compound  space group  case  theory  surface energy σ [J m⁻²]
CdSn₄Se₅ (cadmium tin selenide)  #87  (1 1 0) surface, 13.2 Å thick film  DFT-r2SCAN  0.19
Hf₂RhZn intermetallic  #123  (1 1 0) surface, 7.0 Å thick film  DFT-PBEsol  1.87